DFT results

orthorhombic AlNbO4 (Imm2, No. 44); GGA-PBE; longest Al bond length in the first coordination shell 1.952 Å
orthorhombic Nb3Al5 (Pmmm, No. 47), -1.5% biaxial strain parallel to (001); GGA-PBEsol; longest Al bond length in the first coordination shell 3.031 Å; out-of-plane strain normal to (001) 1.311 %
orthorhombic InAl3As4 (Amm2, No. 38), -1% biaxial strain parallel to (010); GGA-PBEsol; longest Al bond length in the first coordination shell 2.492 Å; out-of-plane strain normal to (010) 0.693 %
orthorhombic MnAl6, +2.25% biaxial strain parallel to (001); GGA-PBE; longest Al bond length in the first coordination shell 3.047 Å; out-of-plane strain normal to (001) -1.549 %